{"compound": "AlGaTe₃", "space_group": "Cc", "system": "(010) surface plane, 18.9 Å thick film", "method": "HSE06 hybrid DFT", "electron affinity [eV]": 4.07}
{"compound": "cubic RuSe₂", "system": "(001) surface plane, 12.0 Å thick film", "method": "r2SCAN meta-GGA", "electron affinity [eV]": 4.39}
{"compound": "IrP₂", "space_group": "P2₁/c", "system": "(010) surface plane, 5.8 Å thick film", "method": "r2SCAN meta-GGA", "electron affinity [eV]": 4.79}
{"compound": "AlLiP₂S₆", "system": "sheet", "method": "optB88-vdW", "electron affinity [eV]": 3.51}
{"compound": "S₃Sb₂", "space_group": "P2₁/c", "system": "sheet, 4-layer slab", "method": "DFT-LDA", "electron affinity [eV]": 4.13}
{"compound": "CdCs₂GeTe₄", "space_group": "I4̄2m", "system": "(100) surface plane, 9.0 Å thick film", "method": "r2SCAN meta-GGA", "electron affinity [eV]": 3.75}
{"compound": "Br₆GeTlY", "space_group": "P312", "system": "(112̄0) surface plane, 7.2 Å thick film", "method": "mBEEF", "electron affinity [eV]": 3.29}
{"compound": "C₂KNa", "space_group": "Pnma", "system": "(010) surface plane, 5.4 Å thick film", "method": "SCAN+rVV10", "electron affinity [eV]": 0.65}
{"compound": "Cl₄KTl", "space_group": "I4₁/a", "system": "(001) surface plane, 11.3 Å thick film", "method": "HLE17", "electron affinity [eV]": 6.36}
{"compound": "CdSe₂Te₂Zn₃", "space_group": "P3m1", "system": "(112̄0) surface plane, 4.2 Å thick film", "method": "r²SCAN+D3(BJ)-ATM", "electron affinity [eV]": 3.04}
{"compound": "MgSn₅Te₆", "space_group": "C2/m", "system": "(010) surface plane, 19.8 Å thick film", "method": "HSE06 hybrid DFT", "electron affinity [eV]": 4.10}
{"compound": "CsRb4Br5", "space_group": "Immm", "system": "(100) surface, 9.8 Å film", "method": "vdW-DF-cx", "electron affinity [eV]": 1.88}
{"compound": "Cd₂P₂Ra", "space_group": "I4/mmm", "system": "(100) surface plane, 8.5 Å thick film", "method": "r2SCAN meta-GGA", "electron affinity [eV]": 3.40}
{"compound": "AsO₃Sb", "system": "neutral As on the Sb site in a sheet, calculated in a cell of 30 atoms", "method": "HISS", "remark": "doubtful", "electron affinity [eV]": 1.33}
{"compound": "Cd₃Mg₂Se₂Te₃", "space_group": "I4̄m2", "system": "(100) surface plane, 6.7 Å thick film", "method": "r²SCAN+D4", "electron affinity [eV]": 3.71}
{"compound": "Br₄CsCu₂Li", "space_group": "I222", "system": "(001) surface plane, 13.5 Å thick film", "method": "DFT (PBEsol)", "electron affinity [eV]": 2.94}
{"compound": "BiClTe", "space_group": "P6₃mc", "system": "sheet, 3-layer slab", "method": "rev-vdW-DF2", "remark": "doubtful", "electron affinity [eV]": 4.21}
{"compound": "SiBiTe3", "space_group": "R-3", "system": "sheet, 3 layers", "method": "HSE06+D3", "electron affinity [eV]": 3.86}
{"compound": "BeF₃Rb", "space_group": "P2₁2₁2₁", "system": "(001) surface plane, 18.8 Å thick film", "method": "DFT-LDA", "electron affinity [eV]": 1.13}
{"compound": "Rb2CoO3", "space_group": "Cmce", "system": "(001) surface, 13.0 Å film", "method": "HSE06 hybrid DFT", "remark": "not the ground state; doubtful: the cells may be in different spin or electronic states, so their differences needn't come from the stated change", "electron affinity [eV]": 2.74}
{"compound": "Pb2SnS3", "space_group": "Pmmn", "system": "(110) surface, 11.7 Å film", "method": "TASK", "electron affinity [eV]": 2.54}
{"compound": "F₆OSn₄", "space_group": "P2₁2₁2₁", "system": "(001) surface plane, 8.0 Å thick film", "method": "LAK", "electron affinity [eV]": 2.09}
{"compound": "AsGa₂InN₂", "space_group": "Imm2", "system": "(100) surface plane, 3.4 Å thick film", "method": "r²SCAN+SOC", "electron affinity [eV]": 3.83}
{"compound": "AsCaHZn", "space_group": "R3̄m", "system": "(112̄0) surface plane, 6.1 Å thick film", "method": "DFT (PBEsol)", "electron affinity [eV]": 3.32}